Calculated properties

According to HSE06 ΔSCF, a Si atom (bonded to 3 C at 1.86 to 1.88 Å and 1 Si at 2.18 Å; bonded to the added Si; 1.4 Å into the 4H-SiC from the interface at the C face (000-1) of 4H-SiC) at Si on C's site (charge 0; 0.4 Å into the 4H-SiC from the interface at the C face (000-1) of 4H-SiC) in a stack of 4H-SiC/SiO2 heterostructure formed on the polar faces (remark: atoms' shifts narrowly missed their lab check; one small model of the interface; the frozen core made Si's shifts 12% too large in test molecules) has a ΔBE(Si 2p) vs. the interior average of defect-free 4H-SiC of -0.56 eV. At the r2SCAN ΔSCF level, a nearest-neighbor Si_Y–v_O pair in cubic yttrium oxide (charge +1, on the Y site with 6 O at 2.25 to 2.33 Å, atom: Si with 3 O at 1.73 to 1.74 Å, part of the defect) (remark: such values missed their lab check; the frozen core may make Si's shifts 10 to 20% too large) shows a Si 2p core-level shift with respect to Si_Y in the +1 charge state of -1.52 eV, an initial-state contribution to the Si 2p core-level shift relative to substitutional Si on the Y site in charge state +1 of -0.57 eV and a Si 2p XPS shift due to final-state effects (referenced to silicon substituting for yttrium in the +1 charge state) of -0.95 eV. According to r2SCAN ΔSCF on HSE06 geometries, a Si atom (bonded to 3 O at 1.63 to 1.70 Å and 1 Al at 2.53 Å; bonded to the added Al; at the interface) at an O vacancy with 2 Al in place of Hf and Zr beside it (charge -2; 1.0 Å into the orthorhombic Hf0.5Zr0.5O2 from the interface) in a stack of Hf0.5Zr0.5O2 (orthorhombic, (100) orientation) on SiO2 (amorphous) (remark: atoms' shifts narrowly missed their lab check; one small model of the interface; the alloy is an ordered stand-in; the frozen core made Si's shifts 12% too large in test molecules) has a Si 2p BE shift (reference: mean peak position inside the amorphous SiO2, defect absent) of -2.16 eV. At the PBEsol ΔSCF on HSE06 geometries level, a Si atom (bonded to 2 O at 1.58 to 1.64 Å and 2 N at 1.74 to 1.77 Å; bonded to the added O; 2.0 Å into the amorphous Si4O5N2 from the interface) at a Si dangling bond (backed by two N and one O) with added O (charge -1; 2.7 Å into the amorphous Si4O5N2 from the interface) in a stack of Si4O5N2/Si(001) (remark: atoms' shifts narrowly missed their lab check; one small model of the interface; the frozen core made Si's shifts 12% too large in test molecules) shows a Si 2p core-level shift (CLS) referenced to the same atom in the defect-free cell of -0.41 eV, an initial-state term of ΔEB(Si 2p) relative to the same atom in the defect-free model of -0.51 eV and a final-state relaxation contribution to the Si 2p BE shift vs. the same atom with no defect of 0.10 eV. At the PBEsol ΔSCF on HSE06 geometries level, a Si atom (bonded to 4 O at 1.56 to 1.77 Å; 2.6 Å from the defect's centre; 3.9 Å into the amorphous SiO2 from the interface) at an O vacancy (charge +2; 4.8 Å into the amorphous SiO2 from the interface) in a stack of all-amorphous Al2O3-on-SiO2 stack (remark: atoms' shifts narrowly missed their lab check; one small model of the interface; atoms move off their sites; the frozen core made Si's shifts 12% too large in test molecules) shows a Si 2p core-level shift (CLS) referenced to the same atom in the defect-free cell of 1.69 eV, an initial-state term of ΔEB(Si 2p) relative to the same atom in the defect-free model of 1.79 eV and a final-state relaxation contribution to the Si 2p BE shift vs. the same atom with no defect of -0.10 eV. According to HSE06 ΔSCF, a Si atom (bonded to 4 O at 1.59 to 1.64 Å; 4.0 Å from the defect's centre; 2.2 Å into the amorphous SiO2 from the interface) at an O dangling bond (backed by one Si) (charge 0; spin moment 1 μB; 4.2 Å into the amorphous SiO2 from the interface) in a stack of SiO2/Si(111) (remark: atoms' shifts narrowly missed their lab check; one small model of the interface; the mean of any spin-split line; atoms move off their sites; the defect has rebonded away from its first site; the frozen core made Si's shifts 12% too large in test molecules; includes this model's interface dipole) has a ΔBE(Si 2p) vs. the interior mean of defect-free Si of 3.81 eV. At the r2SCAN ΔSCF level, a nearest-neighbor Mg_C–Si_C pair in cubic diamond (carbon) (charge 0, atom: Si with 6 C at 1.82 to 2.27 Å and 1 Mg at 2.20 Å, part of the defect) (remark: such values missed their lab check; one k-point can split like atoms by about 0.3 eV; the frozen core may make Si's shifts 10 to 20% too large) shows a Si 2p core-level shift with respect to Si_C in the 0 charge state of 0.39 eV, an initial-state contribution to the Si 2p core-level shift relative to substitutional Si on the C site in charge state 0 of 0.79 eV and a Si 2p XPS shift due to final-state effects (referenced to silicon substituting for carbon in the 0 charge state) of -0.40 eV. At the r2SCAN ΔSCF level, Cu on Si's site in 4H-SiC (P63mc) (4H polytype, charge -3, on the Si site with 4 C at 1.89 to 1.90 Å, atom: Si with 4 C at 1.80 to 1.91 Å, 3.0 Å from the defect) (remark: such values missed their lab check; the frozen core may make Si's shifts 10 to 20% too large) shows a Si 2p core-level shift relative to the same site in the perfect crystal of -1.46 eV, a Si 2p binding energy minus its site-averaged value in the defect-free lattice of -1.44 eV, a Si 2p BE shift due to initial-state effects, relative to the same lattice site in the pristine bulk of -1.43 eV and a final-state contribution to the Si 2p core-level shift relative to the same site in the perfect crystal of -0.03 eV. At the PBEsol ΔSCF on HSE06 geometries level, a Si atom (bonded to 1 H at 1.70 Å, 3 Si at 2.32 to 2.33 Å and 1 Ge at 2.56 Å; bonded to the added H; 7.7 Å into the Si0.75Ge0.25 from the interface) at interstitial H (charge -1; 8.7 Å into the Si0.75Ge0.25 from the interface) in a stack of SiO2 on the (001) surface of Si0.75Ge0.25 constrained in plane to the silicon lattice (remark: atoms' shifts narrowly missed their lab check; one small model of the interface; the alloy is an ordered stand-in; the frozen core made Si's shifts 12% too large in test molecules) shows a Si 2p core-level shift (CLS) from the mean binding energy inside the Si0.75Ge0.25 in the absence of the defect of -0.45 eV, a Si 2p initial-state shift with respect to the average binding energy in the interior of the Si0.75Ge0.25 without the defect of -0.48 eV and a ΔEB(Si 2p), final-state component, referred to the average line inside the Si0.75Ge0.25 in the defect-free structure of 0.03 eV. According to HSE06 ΔSCF on r2SCAN geometries, Mg on Ga's site next to Si on Ga's site in beta-Ga2O3 (C2/m) (charge 0, on the Ga site with 6 O at 1.94 to 2.07 Å and the Ga site with 4 O at 1.84 to 1.87 Å, atom: Si with 4 O at 1.63 to 1.67 Å, part of the defect) (remark: such values missed their lab check; the frozen core may make Si's shifts 10 to 20% too large) has a Si 2p core-level shift with respect to Si_Ga in the +1 charge state of -0.40 eV. According to HSE06 ΔSCF on r2SCAN geometries, a nearest-neighbor Si_Hf–Ta_Hf pair in ordered Hf0.5Zr0.5O2 (Pc) (polar orthorhombic phase, Hf and Zr in alternate (001) planes, charge -1, atom: Si with 3 O at 1.73 to 1.79 Å, part of the defect) (remark: such values missed their lab check; the frozen core may make Si's shifts 10 to 20% too large) has a Si 2p core-level shift with respect to Si_Hf in the 0 charge state of -2.95 eV. According to r2SCAN ΔSCF on HSE06 geometries, a Si atom (bonded to 4 O at 1.59 to 1.81 Å; 3.5 Å from the defect's centre; 1.8 Å into the amorphous SiO2 from the interface) at an O vacancy with added 2 H (charge +4; 0.5 Å into the amorphous SiO2 from the interface) in a stack of monoclinic HfO2(001) film on an amorphous SiO2 substrate (remark: atoms' shifts narrowly missed their lab check; one small model of the interface; atoms move off their sites; the passivant doesn't stay bonded at the defect; the frozen core made Si's shifts 12% too large in test molecules) has a Si 2p core-level shift (CLS) referenced to the same atom in the defect-free cell of 1.81 eV. At the r2SCAN ΔSCF level, a Si atom (bonded to 3 O at 1.63 to 1.68 Å and 1 N at 1.65 Å; bonded to the added N; 4.6 Å into the amorphous SiO2 from the electrode's outer plane) at N on O's site (4.4 Å into the amorphous SiO2 from the electrode's outer plane) in a stack of amorphous SiO2 film with Ru(0001) top and bottom electrodes and 1.1 × 10¹⁴ cm⁻² of extra oxygen (remark: atoms' shifts narrowly missed their lab check; one small model of the interface; the frozen core made Si's shifts 12% too large in test molecules) shows a Si 2p core-level shift (CLS) referenced to the same atom in the defect-free cell of -2.65 eV. At the HSE06 ΔSCF level, a Si atom (bonded to 4 N at 1.74 to 1.91 Å; 4.1 Å from the defect's centre; 2.2 Å into the amorphous Si3N4 from the interface at the metal face (0001) of Al0.25Ga0.75N) at a Ga dangling bond (backed by three N) (charge +1; 1.1 Å into the Al0.25Ga0.75N from the interface at the metal face (0001) of Al0.25Ga0.75N) in a stack of Si3N4/Al0.25Ga0.75N system (polar Al0.25Ga0.75N orientations) (remark: atoms' shifts narrowly missed their lab check; one small model of the interface; the frozen core made Si's shifts 12% too large in test molecules) shows a Si 2p core-level shift (CLS) referenced to the same atom in the defect-free cell of 0.33 eV. At the r2SCAN ΔSCF on HSE06 geometries level, a Si atom (bonded to 1 Cl at 2.08 Å, 2 Ge at 2.34 Å and 1 Si at 2.46 Å; bonded to the added Cl; 0.8 Å into the Si0.75Ge0.25 from the Si0.75Ge0.25/SiO2 interface at the channel's lower face) at a Si dangling bond (backed by two Ge and one Si) with added Cl (charge 0; 0.1 Å into the Si0.75Ge0.25 from the Si0.75Ge0.25/SiO2 interface at the channel's lower face) in a stack of HfO2/SiO2 on Si0.75Ge0.25(001) strained to Si (remark: atoms' shifts narrowly missed their lab check; one small model of the interface; the alloy is an ordered stand-in; the frozen core made Si's shifts 12% too large in test molecules) shows a Si 2p core-level shift (CLS) referenced to the same atom in the defect-free cell of 0.74 eV. According to PBEsol ΔSCF on HSE06 geometries, a Si atom (bonded to 4 Si at 2.34 to 2.35 Å; 2.6 Å from the defect's centre; 7.5 Å into the Si from the interface) at interstitial H (charge -1; 7.3 Å into the Si from the interface) in a stack of fully strained Si0.5Ge0.5 on Si(001) (remark: atoms' shifts narrowly missed their lab check; one small model of the interface; the frozen core made Si's shifts 12% too large in test molecules) has a Si 2p core-level shift (CLS) referenced to the same atom in the defect-free cell of -0.41 eV, an initial-state term of ΔEB(Si 2p) relative to the same atom in the defect-free model of -0.38 eV and a final-state relaxation contribution to the Si 2p BE shift vs. the same atom with no defect of -0.03 eV. According to PBEsol ΔSCF on HSE06 geometries, a Si atom (bonded to 1 H at 1.70 Å and 4 Si at 2.35 to 2.54 Å; bonded to the added H; 0.9 Å into the Si from the interface) at interstitial H (charge -1; 1.9 Å into the Si from the interface) in a stack of commensurate Si on Si0.75Ge0.25(001) (remark: atoms' shifts narrowly missed their lab check; one small model of the interface; the frozen core made Si's shifts 12% too large in test molecules; includes this model's interface dipole) has a Si 2p core-level shift (CLS) from the mean binding energy inside the Si0.75Ge0.25 in the absence of the defect of -0.38 eV, a Si 2p initial-state shift with respect to the average binding energy in the interior of the Si0.75Ge0.25 without the defect of -0.42 eV and a ΔEB(Si 2p), final-state component, referred to the average line inside the Si0.75Ge0.25 in the defect-free structure of 0.04 eV. At the PBEsol ΔSCF on r2SCAN geometries level, a nearest-neighbor Si_La–Y_La pair in A-type lanthanum oxide (charge +1, atom: Si with 4 O at 1.64 to 1.68 Å, part of the defect) (remark: such values missed their lab check; the frozen core may make Si's shifts 10 to 20% too large) shows a Si 2p core-level shift with respect to Si_La in the +1 charge state of -0.03 eV. According to HSE06 ΔSCF on r2SCAN geometries, a nearest-neighbor Si_Al–O_i pair in sapphire (alumina) (charge -3, atom: Si with 4 O at 1.72 to 1.89 Å, part of the defect) (remark: such values missed their lab check; the frozen core may make Si's shifts 10 to 20% too large) has a Si 2p core-level shift with respect to Si_Al in the +1 charge state of -4.45 eV. According to HSE06 ΔSCF, a Si atom (bonded to 1 N at 1.78 Å and 3 Si at 2.36 to 2.55 Å; 2.5 Å from the defect's centre; 1.5 Å into the Si from the interface) at a Si vacancy (charge -1; spin moment 1 μB; 3.8 Å into the Si from the interface) in a stack of Si3N4 on Si(001) (remark: atoms' shifts narrowly missed their lab check; one small model of the interface; the mean of any spin-split line; atoms move off their sites; the frozen core made Si's shifts 12% too large in test molecules) has a ΔBE(Si 2p) vs. the interior mean of defect-free Si of 0.17 eV. According to PBEsol ΔSCF on r2SCAN geometries, a Si atom (bonded to 4 O at 1.62 to 1.63 Å; 3.0 Å into the amorphous SiO2 from the electrode's outer plane) in a stack of metal-insulator-metal structure with Pt(111) electrodes and an amorphous SiO2 dielectric (remark: atoms' shifts narrowly missed their lab check; one small model of the interface; the stack has a lower, rebuilt form; the shift's zero is unsure by a few tenths of an eV; the frozen core made Si's shifts 12% too large in test molecules) has a Si 2p BE shift (reference: mean peak position in amorphous SiO2, 3–5.5 Å from the metal) of -0.36 eV, a Si 2p core-level shift in the initial-state approximation with respect to the mean line in the amorphous SiO2 between 3 and 5.5 Å from the metal of 0.07 eV and a final-state part of the Si 2p CLS (vs. a-SiO2 mean, 3–5.5 Å from the metal) of -0.43 eV. According to r2SCAN ΔSCF, Pt on Si's site next to Se on Si's site in diamond cubic Si (Fd-3m) (charge +2, atom: Si with 3 Si at 2.33 to 2.35 Å and 1 Se at 2.46 Å, 2.5 Å from the defect) (remark: such values missed their lab check; one k-point can split like atoms by about 0.3 eV; the frozen core may make Si's shifts 10 to 20% too large) has a Si 2p core-level shift (CLS) referenced to the ideal bulk crystal of 1.28 eV, a Si 2p initial-state CLS vs. defect-free bulk of 1.33 eV and a final-state relaxation contribution to the Si 2p BE shift from the perfect-lattice value of -0.05 eV. At the HSE06 ΔSCF level, a Si atom (bonded to 1 O at 1.67 Å and 3 N at 1.69 to 1.71 Å; 1.6 Å from the defect's centre; 1.4 Å into the amorphous Si2N2O from the interface) at an N vacancy (charge +1; 0.7 Å into the amorphous Si2N2O from the interface) in a stack of Si2N2O/Si(001) (remark: atoms' shifts narrowly missed their lab check; one small model of the interface; atoms move off their sites; the frozen core made Si's shifts 12% too large in test molecules; includes this model's interface dipole) shows a ΔBE(Si 2p) vs. the interior mean of defect-free Si of 2.66 eV. At the PBEsol ΔSCF on HSE06 geometries level, a Si atom (bonded to 1 O at 1.66 Å, 1 N at 1.73 Å and 2 Si at 2.33 to 2.37 Å; bonded to the added N; 0.6 Å into the Si from the interface) at a Si dangling bond (backed by two Si and one O) with added NH2 (charge 0; 0.4 Å into the amorphous HfO2 from the interface) in a stack of HfO2/Si(001) (remark: atoms' shifts narrowly missed their lab check; one small model of the interface; the frozen core made Si's shifts 12% too large in test molecules) shows a Si 2p core-level shift (CLS) referenced to the same atom in the defect-free cell of 0.21 eV, an initial-state term of ΔEB(Si 2p) relative to the same atom in the defect-free model of 0.13 eV and a final-state relaxation contribution to the Si 2p BE shift vs. the same atom with no defect of 0.08 eV. At the r2SCAN ΔSCF on HSE06 geometries level, a Si atom (bonded to 1 O at 1.63 Å and 3 N at 1.72 to 1.80 Å; bonded to the added O; 3.1 Å into the amorphous Si3N4 from the interface) at interstitial O (charge +1; spin moment 1 μB; 2.9 Å into the amorphous Si3N4 from the interface) in a stack of SiO2 over Si3N4 (remark: atoms' shifts narrowly missed their lab check; one small model of the interface; the mean of any spin-split line; atoms move off their sites; the frozen core made Si's shifts 12% too large in test molecules) shows a Si 2p core-level shift (CLS) referenced to the same atom in the defect-free cell of 0.85 eV. According to PBEsol ΔSCF on r2SCAN geometries, Si on B's site next to Si on B's site in h-BN (P63/mmc) (at the measured lattice, charge 0, atom: Si with 4 N at 1.64 to 1.95 Å, part of the defect) (remark: such values missed their lab check; the frozen core may make Si's shifts 10 to 20% too large) has a Si 2p core-level shift with respect to Si_B in the +1 charge state of -0.77 eV. According to HSE06 ΔSCF, a Si atom (bonded to 3 N at 1.73 to 1.77 Å and 1 Si at 2.63 Å; 1.3 Å from the defect's centre; 3.3 Å into the amorphous Si3N4 from the interface at the N face (000-1) of GaN) at an N vacancy (charge -1; 4.0 Å into the amorphous Si3N4 from the interface at the N face (000-1) of GaN) in a stack of Si3N4/GaN system (polar GaN orientations) (remark: atoms' shifts narrowly missed their lab check; one small model of the interface; a bond of the stack has broken; the frozen core made Si's shifts 12% too large in test molecules) has a Si 2p core-level shift (CLS) referenced to the same atom in the defect-free cell of -0.61 eV. At the HSE06 ΔSCF on r2SCAN geometries level, Si on Hf's site next to Sr on Hf's site in monoclinic HfO2 (P21/c) (charge -2, atom: Si with 4 O at 1.62 to 1.71 Å, part of the defect) (remark: such values missed their lab check; the frozen core may make Si's shifts 10 to 20% too large) shows a Si 2p core-level shift with respect to Si_Hf in the 0 charge state of -0.70 eV.